compound & system & theory & remark & result \\
\hline
clean W(110) surface & reaction MoCl5 → MoCl4* + Cl* at a full inhibitor layer of 1,3-dimethylimidazol-2-ylidene (bound by IMe → C5H7N2* + ½ H2; 3.4 per nm²), less one molecule per cell,, in-plane cell area 1.48 nm², pressure of the gas 10 Pa & transition-state theory on optB88-vdW//r²SCAN+rVV10 & not checked against measurements; an unconfirmed saddle; with estimated vibrations & log₁₀ of the net reaction rate per surface site (s⁻¹) at 250 °C, side reactions ignored 4.1; log₁₀ of the net reaction rate per surface site (s⁻¹) at 400 °C, side reactions ignored 4.1; log₁₀ of the net reaction rate per surface site (s⁻¹) at 550 °C, side reactions ignored 4.0 \\
amorphous InGaZnO4 & O atom (neighbours Ga at 1.79 Å (which has 4 O), Ga at 1.79 Å (4 O); 2.96 Å from the defect) at an O vacancy holding one H (charge +1; as H on metal; the missing O was bonded to 1 Ga and 2 Zn; nearest metals Zn at 1.9 Å, Zn at 2.1 Å, Ga at 2.1 Å, Zn at 2.8 Å and In at 3.3 Å) & HSE06 ΔSCF on r²SCAN geometries & not checked against measurements; a learned potential made the glass; includes a lasting rearrangement of the glass; without the cell's charged background, about 0.2 eV higher per unit of positive charge & oxygen 1s core-level binding energy minus its mean value in the film without defects -0.34 eV \\